DFT results

We ran optB88-vdW//r2SCAN+rVV10 on the reaction butanal → C4H7O* + H* (by C-H scission, with the H going to the surface's N) on bare TiN(100) surface (slab cell with a surface area of 1.16 nm²) (remark: not checked against measurements) and found that its energy of the adsorbed products relative to the separated reactants is -0.69 eV.

When the reaction Si-H* + SiHCl3 → Si-SiHCl2* + HCl on H-capped silicon (100)-(2×1) surface, one H on each atom of the dimers (slab cell with a surface area of 1.18 nm²) is calculated with ωB97M-V//r2SCAN+rVV10 (remark: not checked against measurements), the energy of the adsorbed products relative to the separated reactants is 0.36 eV, the ΔE, separated reactants → separated products is 0.55 eV and the desorption energy of the gaseous by-product is 0.19 eV.

We ran rev-vdW-DF2 on the reaction MoCl4* + Zn* → MoCl3* + ZnCl* on Mo(110) (remark: this method puts whole depositions too far uphill) and found that its ΔEr (each adsorbed species calculated separately) is 0.86 eV.

When the reaction [C4H10N]* + Ru(EtCp)2 → EtCp* + [C4H10N]Ru(EtCp) (Ru(EtCp)2 = bis(ethylcyclopentadienyl)ruthenium) at a full inhibitor layer of butylamine (bound by BuNH2 → C4H10N* + ½ H2; 6.1 per nm²), less one molecule per cell, on bare Cu(111) (1.48 nm² cell) is calculated with r2SCAN+rVV10 (remark: not checked against measurements; the reference layer relaxed to a lower form), the ΔE, separated reactants → separated products is 2.81 eV.

We ran rev-vdW-DF2 on BHF(ads) → BH(ads) + F(ads) on the Rh(211) surface (remark: not checked against measurements) and found that its ΔEr (each adsorbed species calculated separately) is -0.38 eV.

We ran optB88-vdW//r2SCAN+rVV10 on the reaction N-H* + Hf(NEtMe)4 → N-Hf(NEtMe)3* + HNEtMe (Hf(NEtMe)4 = tetrakis(ethylmethylamido)hafnium) on AlN(0001), with NH2 on three in four of the top Al atoms and NH3 on the rest (1.00 nm² cell) (remark: not checked against measurements; the polar slab has an unscreened field) and found that its energy of the adsorbed products relative to the separated reactants is -0.39 eV, its ΔE, separated reactants → separated products is 0.10 eV, its reaction energy from the separated reactants to the separated products, with the surface annealed is -1.39 eV and its desorption energy of the gaseous by-product is 0.49 eV.

When Mo–Cl bond scission of MoCl* to Mo* + Cl* over the Si termination of tetragonal MoSi2(112) is calculated with optB88-vdW//rev-vdW-DF2 (remark: this method puts whole depositions too far uphill), the ΔEr (each adsorbed species calculated separately) is 0.62 eV.

We ran r2SCAN+rVV10//rev-vdW-DF2 on SiH2* → SiH* + H* on the Si-terminated tetragonal WSi2(112) surface (remark: not checked against measurements) and found that its ΔEr (each adsorbed species calculated separately) is -0.27 eV.

When SiCl3CH2CHCH2* → CH2CHCH2* + SiCl3* over the Si-terminated (011) facet of RhSi (MnP-type structure, b < a < c) is calculated with RPBE//rev-vdW-DF2 (remark: not checked against measurements), the ΔEr (each adsorbed species calculated separately) is -0.48 eV.

When the reaction [C6H4N3]* + HfCl4 → Cl* + [C6H4N3]HfCl3 at a full inhibitor layer of benzotriazole (bound by benzotriazole + NH2* → C6H4N3* + NH3; 3.4 per nm²), less one molecule per cell, on amorphous Si3N4 with surface densities of 4.3 NH2 and 4.3 NH per nm² (slab cell with a surface area of 1.16 nm²) is calculated with ωB97M-V//r2SCAN+rVV10 (remark: not checked against measurements; its edge-sharing tetrahedra may be unusually reactive; one patch of a glass that a learned potential made; the slab has a lower form), the energy of the adsorbed products relative to the separated reactants is -1.09 eV and the ΔE, separated reactants → separated products is 0.26 eV.

We ran ωB97M-V//r2SCAN+rVV10 on the reaction [C6H13S]* + HfCp(NMe2)3 → NMe2* + [C6H13S]Hf(C5H5)(NMe2)2 (HfCp(NMe2)3 = (cyclopentadienyl)tris(dimethylamido)hafnium) at a full inhibitor layer of hexanethiol (bound by HexSH + OH* → C6H13S* + H2O; 4.2 per nm²) on non-crystalline HfO2 with 6.7 surface OH groups per square nanometer (slab cell with a surface area of 1.19 nm²) (remark: not checked against measurements; one patch of a glass that a learned potential made; other bonds change too; the separated products may be too high) and found that its ΔE, separated reactants → separated products is 1.03 eV.

When the reaction Ru(dmbd)(CO)3 → Ru(dmbd)(CO)2* + CO (Ru(dmbd)(CO)3 = tricarbonyl(2,3-dimethylbutadiene)ruthenium) on hydroxylated m-ZrO2(-111) slab carrying 4.5 bridging OH per nm² (slab cell with a surface area of 1.33 nm²) is calculated with r2SCAN+rVV10 (remark: not checked against measurements), the energy of the adsorbed products relative to the separated reactants is 0.23 eV, the ΔE, separated reactants → separated products is 0.39 eV and the desorption energy of the gaseous by-product is 0.16 eV.

When the reaction O-H* + SiMe3(NMe2) → O-SiMe3* + HNMe2 (SiMe3(NMe2) = (dimethylamino)trimethylsilane) on non-crystalline Ta2O5 with 4.7 surface OH groups per square nanometer (slab cell with a surface area of 1.27 nm²) is calculated with rev-vdW-DF2//r2SCAN+rVV10 (remark: not checked against measurements; one patch of a glass that a learned potential made; the slab has a lower form), the energy of the adsorbed products relative to the separated reactants is -1.44 eV, the ΔE, separated reactants → separated products is -1.03 eV and the desorption energy of the gaseous by-product is 0.41 eV.

When C2H4(a) → CH2CH(a) + H(a) on the Al-terminated (001) face of θ-CuAl2 is calculated with rev-vdW-DF2 (remark: not checked against measurements), the ΔEr (each adsorbed species calculated separately) is 0.08 eV.

When Ir(acac)3* + O* → Ir(CH3C(O)CC(CH3)O)(acac)2* + OH* on Ir(111) (acac: acetylacetonate) is calculated with rev-vdW-DF2 (remark: this method puts whole depositions too far uphill), the ΔEr (each adsorbed species calculated separately) is -0.65 eV.

We ran rev-vdW-DF2 on the surface reaction ZnCl(ads) → Zn(ads) + Cl(ads) on Ni(111) (remark: this method puts whole depositions too far uphill) and found that its ΔEr (each adsorbed species calculated separately) is -0.23 eV.

When the reaction 2 NH2* → NH3* + NH* on Mo/N-terminated β-Mo2N(001) is calculated with rev-vdW-DF2 (remark: not checked against measurements; the program warned about an electronic state), the ΔEr (each adsorbed species calculated separately) is -0.03 eV.

When the reaction O-H* + SiMe(NMe2)3 → O-SiMe(NMe2)2* + HNMe2 (SiMe(NMe2)3 = tris(dimethylamino)(methyl)silane) on amorphous Al2O3 with 7.2 OH per nm² (1.11 nm² cell) is calculated with rev-vdW-DF2//r2SCAN+rVV10 (remark: not checked against measurements; one patch of a glass that a learned potential made; the gaseous product is hardly bound there; the slab has a lower form), the energy of the adsorbed products relative to the separated reactants is -0.32 eV.

We ran RPBE//rev-vdW-DF2 on SiI3OC(CH3)(CHC(CH3)(O))(ads) → SiI2OC(CH3)(CHC(CH3)(O))(ads) + I(ads) on NiSi2(111) (Si-terminated) (remark: not checked against measurements; a lower, chelated state may have been missed) and found that its ΔEr (each adsorbed species calculated separately) is -0.93 eV.

When the reaction SiCl2I2* → SiCl2I* + I* on Si-terminated NbSi2(10-12) is calculated with optB88-vdW//rev-vdW-DF2 (remark: not checked against measurements), the ΔEr (each adsorbed species calculated separately) is -1.55 eV.

We ran rev-vdW-DF2//r2SCAN+rVV10 on the reaction [C2H3O2]* + Ru(chd)(CO)3 → [C2H3O2]Ru(chd)(CO)2* + CO (Ru(chd)(CO)3 = tricarbonyl(1,3-cyclohexadiene)ruthenium) at a full inhibitor layer of acetic acid (bound by AcOH → C2H3O2* + ½ H2; 7.6 per nm²), less one molecule per cell, on clean Ru(0001) (slab cell with a surface area of 1.57 nm²) (remark: not checked against measurements) and found that its energy of the adsorbed products relative to the separated reactants is 1.48 eV and its ΔE, separated reactants → separated products is 1.62 eV.

We ran ωB97M-V//r2SCAN+rVV10 on the etch step (*Si)2(*SiH)GeF + HF(g) + H2O(g) → (*Si)(*SiH)GeF2 + *SiH + H2O(g) (HF breaking the Ge-Si back bond, with H2O as the proton's relay) on H-terminated Si0.5Ge0.5(100)-(2×1) surface with one H per dimer atom (initial first coordination shell of one Ge: F at 1.76 Å and Si at 2.40, 2.41, 2.45 Å, in-plane cell area 1.22 nm²) (remark: not checked against measurements; one random arrangement of the alloy; other bonds change too) and found that its E_rxn, isolated reactants to isolated products is -0.12 eV, its energy of the adsorbed products relative to the separated reactants, before desorption is -0.50 eV and its product desorption energy is 0.38 eV.

When the reaction RuO4 → Ru* + O* + O* + O* + O* (in which further bonds part too) on clean C54-TiSi2(001) surface (slab cell with a surface area of 1.57 nm²) is calculated with r2SCAN+rVV10 (remark: not checked against measurements; other bonds change too; the slab has a lower form), the ΔE_rxn (separated reactants → adsorbed products, surface annealed) is -12.92 eV.

We ran HSE06-D3(BJ)//r2SCAN+rVV10 on the reaction I* + H* → HI(g) (recombinative desorption) at facing atoms of two dimer rows (Ge-I and Ge-H) on Ge(001)-(2×1) with no spectator adsorbates around the reaction site (lateral cell area of 2.56 nm²) (remark: not checked against measurements) and found that its ΔE_rxn (separated products) is 2.00 eV.

When the reaction La-O + HF → La-F + H-O of one molecule with one La-O bond in amorphous La2O3 (at one 2.48 Å bond picked as typical, with the attacked La bonded to 7 O, and the leaving O to 4 La at angles of 93°, 98° and 103° to the bond) is calculated with r2SCAN+rVV10 (remark: this method missed its lab check on reaction energies; a learned potential made the glass; other bonds change too; the search is unsure in glasses with a metal; the molecule falls apart with no barrier; the attacked bond doesn't fully break), the ΔrE relative to the infinitely separated molecule and glass, negative if exoergic is -1.46 eV.

When the reaction Ru(tmm)(CO)3 → Ru(tmm)(CO)2* + CO (Ru(tmm)(CO)3 = tricarbonyl(trimethylenemethane)ruthenium) at a full inhibitor layer of pivalic acid (bound by tBuCOOH + OH* → C5H9O2* + H2O; 0.7 per nm²) on model SiOCH: methylated a-SiO2, 2.8 Si-CH3 nm⁻², 1.4 OH nm⁻² (slab cell with a surface area of 1.45 nm²) is calculated with ωB97M-V//r2SCAN+rVV10 (remark: not checked against measurements; one patch of a glass that a learned potential made; the slab may have a lower form), the ΔE, separated reactants → separated products is 0.92 eV.

We ran optB88-vdW//rev-vdW-DF2 on splitting of Al(CH3)Cl* into AlCl* + CH3* on the mixed aluminum/iridium-terminated IrAl(110) surface (remark: this method puts whole depositions too far uphill) and found that its ΔEr (each adsorbed species calculated separately) is -0.04 eV.

We ran optB88-vdW//rev-vdW-DF2 on CH3C(C)(CH3)NH2(ads) → CH3C(C)(CH2)NH2(ads) + H(ads) on the Co(0001) surface (remark: not checked against measurements) and found that its ΔEr (each adsorbed species calculated separately) is 0.44 eV.

We ran optB88-vdW//rev-vdW-DF2 on the reaction H2* → 2 H* on Ni/Si-terminated NiSi(111) (remark: not checked against measurements) and found that its ΔEr (each adsorbed species calculated separately) is -1.15 eV.

We ran r2SCAN+rVV10//rev-vdW-DF2 on the elementary step CH3NCH2* + * → CH3NCH* + H* on Al3Ta(110) with Al termination (remark: not checked against measurements) and found that its ΔEr (each adsorbed species calculated separately) is 0.64 eV.

We ran rev-vdW-DF2 on the dissociation of adsorbed CCCCC into adsorbed CCC and C2 on the Si-terminated Mo3Si(110) surface (remark: not checked against measurements) and found that its ΔEr (each adsorbed species calculated separately) is 0.59 eV.

When the etch step (*NH)2(*O)Si(OH) + HF(g) + H2O(g) → (*NH)(*O)SiF(OH) + *NH2 + H2O(g) (HF breaking the Si-N back bond, with H2O as the proton's relay) on amorphous Si2N2O with 1.7 × 10¹⁴ NH2/cm², 3.4 × 10¹⁴ OH/cm² and 3.4 × 10¹⁴ NH/cm² (Si site with initial bond lengths Si-O 1.62, 1.66 Å and Si-N 1.70, 1.73 Å, breaking the 1.73 Å bond, 1.18 nm² cell) is calculated with r2SCAN+rVV10 (remark: not checked against measurements; its edge-sharing tetrahedra may be unusually reactive; one patch of a glass that a learned potential made; one site of one small amorphous model; the surface is metastable, as it has a lower form), the E(separated products) − E(separated reactants) is -1.21 eV, the reaction energy ΔEr (free reactants to adsorbed products, desorption excluded) is -1.93 eV and the desorption energy of the gas-phase product is 0.72 eV.